When Ge2H6 adsorbed on H-passivated Ge(100)-2×1 with each dimer atom bonded to one H (1.28 nm² supercell) is calculated with optB88-vdW//r²SCAN+rVV10 (remark: not checked against measurements), the E_ads of the molecule (negative = bound) is -0.47 eV.
When SiH4* dissociation to SiH3* + H* on Br/Mo(110) with 3.6 Br atoms/nm² (surface cell area 1.12 nm²) is calculated with harmonic transition-state theory on optB88-vdW//rev-vdW-DF2 (remark: the same calculation in rev-vdW-DF2 missed its lab check on clean surfaces' barriers; an adsorbed state may be short-lived), the log10(k_rev/s⁻¹) at 300 °C, per site at unit coverages is 7.6.
We ran r²SCAN+rVV10 on ZnCl2 adsorbed on bare Cu(111) (coverage 1.14 per nm², intact) (remark: at best metastable, as a reacted form is lower in r2SCAN+rVV10) and found that its deformation energy of the surface is 0.19 eV, its distortion energy of the adsorbate, E_dist,ads is 1.44 eV, its interaction energy of the deformed adsorbate and surface is -3.28 eV, its non-local van der Waals contribution to the adsorption energy is -0.42 eV, its change in zero-point vibrational energy on adsorption is 0.00 eV and its highest harmonic wavenumber of the adsorbate is 280 cm⁻¹.
We ran RPBE//r²SCAN+rVV10 on H/ML-MoS2 at 5.7 H per nm² (1.40 nm² surface cell) (remark: this coverage is unstable against its neighbours, or a lower structure was missed) and found that its shift of the vacuum level from the unmodified surface, relative to the potential deep in the slab is -0.36 eV.
When the reaction Si(nPr)Cl3 → SiC3H7* + Cl* + Cl* + Cl* (Si(nPr)Cl3 = trichloro(propyl)silane) on clean ruthenium (0001) surface (1.01 nm² supercell) is calculated with r²SCAN+rVV10, the Bader atomic charge of the Si atom taking part in the reaction, at the transition state is 2.76 e.
When randomly placed Al atoms on Lu sites in Al3Lu (space group Pm-3m) (5.8 per 100 lattice sites, or 23% of the Lu sites) is calculated with PBEsol, the density ρ is 5.17 g/cm³ and the volume dilatation referred to a perfect lattice of as many sites (uncertain by no less than 0.5 percentage points) is -1.4 %.
We ran optB88-vdW//PBE0-D3(BJ) on the gas-phase reaction WOF2 → WOF + F and found that its 298 K enthalpy of reaction is 619.8 kJ mol⁻¹.
When an O atom (bonded to 1 In and 3 Zn at 1.87 to 2.17 Å) in amorphous In-Ga-Zn-O (In:Ga:Zn = 2:1:2) (quenched structure 2, no defects) is calculated with r²SCAN (remark: such values missed their lab check; a learned potential made the glass), the oxygen-17 quadrupolar coupling C_Q is 1.76 MHz and the EFG asymmetry parameter η is 0.89.
We ran r²SCAN on interstitial Ga in wurtzite GaN (space group P63mc) (charge +1) and found that its net Bader charge of one gallium atom located 0.0 Å from the centre of the defect is 0.78 e, its net Bader charge of one nitrogen atom located 1.9 Å from the centre of the defect is -1.64 e, its average Bader charge of 2 N atoms 2.1 Å from the defect center is -1.64 e, its net Bader charge of one gallium atom located 2.3 Å from the centre of the defect is 1.34 e, its average Bader charge of 2 Ga atoms 2.4 Å from the defect center is 1.57 e and its average Bader charge of 2 Ga atoms 2.6 Å from the defect center is 1.59 e.
We ran LAK on r²SCAN geometries on an O atom (bonded to 3 In and 1 Zn at 1.92 to 2.37 Å) in InGaZnO4 in a low-density amorphous state at 5.53 g/cm³ (quenched structure 7, no defects) (remark: such values missed their lab check; a learned potential made the glass) and found that its oxygen-17 quadrupolar coupling C_Q is -2.52 MHz.
We ran r²SCAN-D4//ωB97X-D3(BJ) on the gas-phase dissociation Mo(CO)4(NMe3) → Mo(CO)4 + NMe3 (remark: not checked against measurements) and found that its bond dissociation energy D_0 is 1.43 eV.
We ran r²SCAN+rVV10 on rescaled r²SCAN geometries on H migration by the interstitial mechanism in TiSi (space group Pnma) (remark: not checked against measurements) and found that its migration barrier for 3D diffusion without ZPE correction is 0.87 eV and its ZPE-corrected 3D migration barrier (ZPE from r2SCAN) is 0.89 eV.
When gaseous CF3CH=CF2 (name: 1,1,3,3,3-pentafluoropropene) is calculated with binary-encounter-Bethe (BEB) theory on Hartree-Fock orbitals with an ωB97M-V threshold (remark: not checked against measurements), the electron-impact total ionization cross section (TICS) at 100 eV is 9.02 Å², the electron-impact total ionization cross section (TICS) at 200 eV is 8.40 Å², the electron-impact total ionization cross section (TICS) at 500 eV is 5.61 Å² and the electron-impact total ionization cross section (TICS) at 1000 eV is 3.59 Å².
When the reactant complex (RC) for WCl5 + (CH3)2NNH2 → W(CH3N(CH3)NH)Cl4 + HCl (protolysis, gas phase) (total electron spin 1/2) is calculated with r²SCAN-D4//ωB97X-D3(BJ) (remark: not checked against measurements; strong spin-orbit coupling is left out), the relative enthalpy at 298 K (vs. separated reactants) is -112.7 kJ mol⁻¹.
We ran r²SCAN ΔSCF on r²SCAN+rVV10 geometries on a surface Ga atom (bonded to 3 As, and to O of the adsorbate; 0.4 Å below the adsorbate-free surface's top heavy atom) beside intact adsorbed acetylacetone (enol) on clean (110) surface of GaAs (coverage = 0.74/nm2) (remark: its lab check passed, but had no case like this) and found that its Ga 2p3/2 BE shift from the substrate signal is 0.20 eV, its Ga 2p3/2 CLS in the initial-state approximation, relative to the substrate peak is -0.18 eV and its final-state term of ΔEB(Ga 2p3/2) relative to the substrate peak is 0.38 eV.
We ran ωB97M-V//PBE0-D3(BJ) on the gas-phase reaction MoO2I2 → MoO2I + I (remark: not checked against measurements) and found that its 298 K enthalpy of reaction is 255.1 kJ mol⁻¹.
We ran transition-state theory on CCSD(T)//PBE0-D3(BJ) on the gas-phase reaction Ti(OMe)4 + H2 → TiH(OMe)3 + MeOH (remark: not checked against measurements) and found that its decadic logarithm of the rate per molecule (s⁻¹) at T = 200 °C with 100 Pa of the co-reactant is -11.9, its decadic logarithm of the rate per molecule (s⁻¹) at T = 300 °C with 100 Pa of the co-reactant is -9.1 and its decadic logarithm of the rate per molecule (s⁻¹) at T = 400 °C with 100 Pa of the co-reactant is -7.1.
When the reactant complex (RC) for AlF3 + (CH3)2NNH2 → Al(CH3N(CH3)NH)F2 + HF (protolysis, gas phase) (singlet state) is calculated with PBE0-D3(BJ)//ωB97X-D3(BJ) (remark: not checked against measurements), the relative enthalpy at 298 K (vs. separated reactants) is -182.9 kJ mol⁻¹.
We ran dielectric-dependent range-separated hybrid r²SCAN on an adatom of O on free-standing puckered monolayer GeS (remark: one charge is never the lowest in HSE06 (negative U); an unsure charge correction; such values missed their lab check) and found that its transition level ε(2−/−) measured from the VBM is 2.40 eV, its transition level ε(2−/−) measured down from the CBM is 1.06 eV and its position of the -1/-2 defect transition level relative to E_vac is -3.74 eV.
We ran LAK + Boltzmann transport with a constant mean free path on MnP-type MoAs (space group Pnma) (r2SCAN structure, axes b < a < c) (remark: not checked against measurements) and found that its orbital MR (B ⊥ I, Bλ = 100 T nm, three-axis average) is 1.2 %, its orbital MR (B ⊥ I, Bλ = 1000 T nm, three-axis average) is 29 %, its three-axis-averaged longitudinal orbital magnetoresistance at Bλ = 100 T·nm is 0.59 % and its three-axis-averaged longitudinal orbital magnetoresistance at Bλ = 1000 T·nm is 8.9 %.
We ran PBEsol on HSE06 geometries on substitutional Mg (Mg_Si) in diamond cubic Si (space group Fd-3m, cubic) (charge -1, spin 1/2, about C3v symmetry, nucleus: Si with 4 Si at 2.35 to 2.36 Å, 5.77 Å from the atom with the most spin, mean of 3 alike) and found that its spin density integrated over the atom's Voronoi cell is 0.015 electrons.
We ran r²SCAN+rVV10 on the band of the bend of OH bonded to Al (mixed with the torsion of OH2 bonded to Al; the higher in wavenumber of 2 such; 5 modes per cell) on AlN(0001), with OH on three in four of the top Al atoms and H2O on the rest (1.0 nm² cell) (remark: not checked against measurements; the slab has an unscreened polarization field; noisy force constants) and found that its IR band intensity per simulation cell (electric field along the surface normal) is 92 km/mol.
When the reaction [C5H9O2]* + MoCl5 → Cl* + [C5H9O2]MoCl4 at a full inhibitor layer of pivalic acid (bound by tBuCOOH + OH* → C5H9O2* + H2O; 2.8 per nm²), less one molecule per cell, on a-SiO2 slab with 4.1 surface OH per nm² (A = 1.45 nm², P = 10 Pa) is calculated with transition-state theory on optB88-vdW//r²SCAN+rVV10 (remark: not checked against measurements; a higher saddle may lie on the way; an unconfirmed saddle; one patch of a glass that a learned potential made; the slab has a lower form; with estimated vibrations), the log10 of the net rate per site in s⁻¹ at 250 °C, ignoring competing reactions is -11.6, the log10 of the net rate per site in s⁻¹ at 400 °C, ignoring competing reactions is -9.2 and the log10 of the net rate per site in s⁻¹ at 550 °C, ignoring competing reactions is -7.5.
We ran B2GP-PLYP-D3(BJ)//ωB97X-D3(BJ) on the O-loss channel forming CF3CH2⁻ in DEA to gaseous OCH2CF3 (parent molecule: 2,2,2-trifluoroethoxyl radical) (remark: not checked against measurements) and found that its thermodynamic threshold (T = 0 K) is 2.38 eV.
When the reaction Rh(C2H4)2Cp(g) + 1/4 CH3OH(g) → Rh(s) + 2 C2H4(g) + 5/2 C2H2(g) + 1/4 CO(g) + 1/2 H2(g) is calculated with r²SCAN+rVV10//rev-vdW-DF2 (remark: this method missed its lab check, putting depositions too far uphill), the electronic energy of reaction is 6.44 eV, the Gibbs free energy of reaction at 200 °C and 1 bar partial pressure of each gas is 2.98 eV, the Gibbs free energy of reaction at 300 °C and 1 bar partial pressure of each gas is 2.35 eV and the Gibbs free energy of reaction at 400 °C and 1 bar partial pressure of each gas is 1.72 eV.
We ran r²SCAN on oxygen vacancy (V_O) close to the interface between amorphous SiO2 and amorphous InGaZnO4 (model 2) (2-coordinated site (all Si) in a-SiO2, 3.0 Å away from interface 2, EF at the top of the a-InGaZnO4 valence band, μ set by molecular O2) (remark: one site in one model; not checked against measurements) and found that its E_form(q = +2) is 1.54 eV and its E_form(q = +1) is 4.21 eV.
We ran DD-PBE0 on HSE06 geometries on the vacancy–Al complex (Va_O–Al_Hf) in monoclinic HfO2 (q = +2, S = 1/2, 3-fold coordinated O site with a mean Hf–O distance of 2.08 Å, approximate C1 symmetry) and found that its sum of Al atomic spin populations is -0.01 electrons, its sum of Hf atomic spin populations is -0.01 electrons and its sum of O atomic spin populations is 1.02 electrons.
We ran BEEF-vdW on rev-vdW-DF2 geometries on an ordered monolayer of the amine C8H19N (R-NH2 → RNH2*, R = octyl) on Al2O3(0001) (α phase, clean surface) (remark: this kind of calculation missed its lab check) and found that its molecular areal density of lowest energy per molecule (candidates 2.56, 3.41 and 5.11) is 2.56 molecules/nm².
We ran DLPNO-CCSD(T)/CBS//B3LYP-D4 plus ωB97M-V/SMD solvation on the reaction of H3O⁺(aq) with the SiGe model cluster GeH2(SiH3)-OH that hydrolyzes the Ge–O bond (microsolvated by 3 extra waters, 1 mol/L etchant, associative route) (remark: this method missed its lab check) and found that its free energy of the pre-reaction complex with respect to the isolated reactants at 25 °C is 22.9 kJ mol⁻¹, its Gibbs free energy of the first transition state (Ge-O bond formation and H transfer) relative to the separated reactants at 25 °C is 38.1 kJ mol⁻¹, its Gibbs free energy change for forming the intermediate adduct from the separated reactants at 25 °C is 23.8 kJ mol⁻¹ and its G_rel of the product complex (25 °C, reference: infinitely separated reactants) is 23.0 kJ mol⁻¹.
We ran B2GP-PLYP-D3(BJ)//ωB97X-D3(BJ) on the gas-phase dissociative ionization e⁻ + BMe2(NEt2) → BMe(NEt2)⁺ + CH3 + 2 e⁻ (remark: not checked against measurements) and found that its thermodynamic threshold (T = 0 K) is 9.63 eV.
We ran rev-vdW-DF2 on SiF3N(CH3)2 on Si-terminated RhSi(011) (MnP prototype, axes b < a < c) and found that its ΔZPE_ads is 0.04 eV, its net Bader charge of the adsorbate is -0.05 e, its adsorption-induced work function change at a coverage of one adsorbate per 1.58 nm² is -0.63 eV and its highest harmonic vibrational frequency of the adsorbate is 3033 cm⁻¹.
We ran DD-RSH-CAM on Zn on B's site in cubic BAs (space group F-43m) (remark: this charge state isn't settled) and found that its closest zinc–arsenic distance, charge state +1 is 2.24 Å, its Zn displacement from the ideal lattice site, charge state +1 is 0.04 Å, its closest zinc–arsenic distance, charge state 0 is 2.25 Å, its Zn displacement from the ideal lattice site, charge state 0 is 0.03 Å, its closest zinc–arsenic distance, charge state -1 is 2.25 Å and its Zn displacement from the ideal lattice site, charge state -1 is 0.02 Å.